Simulation summary

rev-vdW-DF2//r2SCAN+rVV10 predicts that the etch step *Hf + *OH + HCl(g) + H2O(g) → *Hf-Cl + H2O(g) + H2O(g) (HCl turning OH into H2O, with H2O as the proton's relay) on hydroxylated monoclinic HfO2(-111), with 2.3 terminal OH and 2.3 bridging OH per nm² (1.31 nm² cell) (remark: not checked against measurements) has a co-adsorption energy of both molecules before reaction (negative if bound) of -1.26 eV, an overall reaction energy, separated reactants to separated products of -0.10 eV, a ΔE (separated reactants → separated products, best site) of -0.41 eV and an E(adsorbed products) − E(separated reactants) of -2.44 eV.

LAK + Boltzmann transport with a constant mean free path gives ZnLi2Si [P63/mmc, hexagonal] (r2SCAN lattice parameters and atomic positions) (remark: the same calculation in r2SCAN missed its lab check; so anisotropic that a polycrystal's value can lie far from the mean) an initial slope dρ_H/dB of the ordinary Hall resistivity for B ∥ a at 295 K (negative if electron-like) of -24.7 ×10⁻¹⁰ m³/C, a 295 K low-field ordinary Hall coefficient (B along c, electrons negative, holes positive) of 29.2 ×10⁻¹⁰ m³/C and an orientation-averaged normal Hall coefficient at 295 K (low field, negative for n-type conduction) of -6.71 ×10⁻¹⁰ m³/C.

HSE06 on r2SCAN geometries predicts that an In atom (bonded to 6 O; 3.74 Å from the defect) at an O vacancy (charge 0; the missing O was bonded to 1 In and 3 Zn; nearest metals Zn at 1.5 Å, Zn at 1.7 Å, Zn at 1.7 Å, Zn at 2.7 Å and In at 3.0 Å) in amorphous In-Zn-O with In:Zn = 1:1 (remark: such values missed their lab check, which had only other elements; a learned potential made the glass; it may ionize in a larger cell; includes a lasting rearrangement of the glass) has a ¹¹⁵In NQCC (C_Q) of -147 MHz.

r2SCAN+rVV10//rev-vdW-DF2 predicts that Al(C2H5)3Cl(a) → Al(C2H5)3(a) + Cl(a) on CoAl(110)-Al/Co (remark: this method puts whole depositions too far uphill; the slab's lower magnetic state isn't used) has an energy of reaction with all species adsorbed separately of -0.24 eV.

r2SCAN+rVV10 predicts that a surface Mo atom (bonded to 2 O and 10 Mo, and to Zn of the adsorbate; 1.1 Å below the adsorbate-free surface's top heavy atom) beside reacted ZnEt2 (split into C2H5Zn (on Mo) and C2H5 (on Mo)) on Mo(110)-(2×1) with 0.5 ML of O in threefold hollow sites (surface concentration Γ = 0.89 nm⁻²) (remark: other products may be lower) has a minimum Mo–O bond length of 2.05 angstrom, a Mo-O bond length (max) of 2.06 angstrom, a minimum bond distance r_min(Mo–Mo) of 2.61 angstrom, a Mo-Mo bond length (max) of 3.19 angstrom and a bond length between surface Mo and adsorbate Zn of 2.78 angstrom.

HSE06 on r2SCAN geometries predicts that an H on metal at an O vacancy holding two H (charge 0) in amorphous InGaZnO4 (cooled at 3 K/ps) (remark: such values missed their lab check, which had only other elements; a learned potential made the glass; some sites include a lasting rearrangement of the glass) has a mean abs(C_Q) for ²H over 14 sites of 0.064 MHz, a minimum magnitude of the ²H quadrupolar coupling constant C_Q over 14 sites of 0.042 MHz, a ²H C_Q magnitude (max. of 14 sites) of 0.086 MHz and a 1σ width of the distribution of ²H quadrupolar coupling (C_Q) magnitudes over 14 sites of 0.013 MHz.

r2SCAN+rVV10 predicts that an adatom of Se on free-standing monolayer InSe (remark: the same atoms are lower as another defect; such values missed their lab check) has a (+/2+) level relative to the valence band maximum of -0.81 eV, a (+/2+) level's depth below the conduction band minimum of 2.88 eV, an absolute (+2/+1) transition level (vacuum level = 0) of -7.08 eV, a (0/+) level relative to the valence band maximum of 0.00 eV, a (0/+) level's depth below the conduction band minimum of 2.08 eV and an absolute (+1/0) transition level (vacuum level = 0) of -6.27 eV.

HSE06-D3(BJ)//r2SCAN+rVV10 gives the etch step (*N)3SiF + HF(g) + NH3(g) → (*N)2SiF2 + *NH + NH3(g) (HF breaking the Si-N back bond, with NH3 as the proton's relay) on non-crystalline Si3N4 with surface concentrations [NH2] = 4.3 nm⁻² and [NH] = 4.3 nm⁻² (reacting Si: initial d(Si-F) = 1.60 Å, d(Si-N) = 1.73, 1.76, 1.78 Å, 1.73 Å bond broken, 1.16 nm² supercell) (remark: not checked against measurements; one patch of a glass that a learned potential made; one site of one small amorphous model; the surface is metastable, as it has a lower form) a co-adsorption energy of the two reactant molecules (negative if bound) of -1.48 eV and an overall reaction energy at the best site identified (reactants and products both separated) of -1.93 eV.

a mean-field microkinetic model on optB88-vdW//rev-vdW-DF2 (worse than guessing on published processes) gives thermal ALD of Rh on the Rh(111) surface from alternating pulses of [RhCl(CO)2]2 and (CH3)3CNH2 (doses: 10 Pa for 2 s then 100 Pa for 10 s, with 5 s purges) (remark: this model missed its lab check; the model has no sink for the precursor's carbon, so any that stays limits growth; unlimited, CVD-like growth from an endless supply of gas, with solid C favoured) a net growth per cycle of rhodium at a deposition temperature of 400 °C of 100 atoms/nm².

PBEsol + defect scattering theory gives a H interstitial in AlCu [C2/m, monoclinic] (cell_angle_beta 125) (remark: not checked against measurements) an isotropic average of the dilute-limit defect resistivity per at.% of 2.15 μΩ cm per at.%.

DFT (LDA) predicts that antipolar o-HfO2 (Pbca) containing 3.12% La and 3.12% Gd on a cation basis plus compensating V_O on 1.56% of the O sublattice (stress-free, Hf30LaGdO63 SQS supercell, one configuration) (remark: not checked against measurements; 4f levels left out) has a calculated bandgap (counting any defect levels) of 3.6 eV.

DFT-PBEsol predicts that the Σ3 (110)/(114)[1-10] ATGB of CsCl-type NiAl (remark: not checked against measurements) has an ideal work of separation of 3.64 J m-2.

DFT-PBEsol gives Sn-doped anatase TiO2 (6 Sn replacing Ti per 8 f.u.) (single SQS, zero stress, space group C2/m, ideal anatase axes with a ≤ b) (remark: the same calculation in PBEsol on the r2SCAN+rVV10 structure missed its lab check) an optical dielectric constant ε_opt (E ∥ a) of 4.62, a high-frequency dielectric constant along b of 4.56 and an optical dielectric constant along the c axis of 4.65.

HSE06-D3(BJ)//r2SCAN+rVV10 predicts that the reaction [CHO2]* + MoCl5 → Cl* + [CHO2]MoCl4 at a full inhibitor layer of HCOOH (bound by HCOOH + OH* → CHO2* + H2O; 4.1 per nm²), less one molecule per cell, on a-SiO2 with an OH site density of 4.1 sites/nm² (1.45 nm² surface unit cell) (remark: not checked against measurements; a higher saddle may lie on the way; an unconfirmed saddle; one patch of a glass that a learned potential made; the slab has a lower form) has an energy of the transition state with respect to the separated reactants of 0.23 eV and an activation barrier relative to the adsorbed state of 1.24 eV.

ωB97M-V//ωB97X-D3(BJ) predicts that the gas-phase dissociative ionization e⁻ + Ga(O2CH)2 → Ga(O2CH) + O2CH⁺ (rearranged) + 2 e⁻ (remark: not checked against measurements) has a thermochemical threshold E_th(0 K) of 9.76 eV.

HSE06 on r2SCAN geometries gives Al-site Tl at the (111) ISF in AlAs [F-43m, cubic] (in the q = 0 charge state) (remark: not checked against measurements) an E_seg at the site nearest the fault plane, negative for binding of -0.009 eV and an E_seg at the most stable site near the fault, negative for binding of -0.019 eV.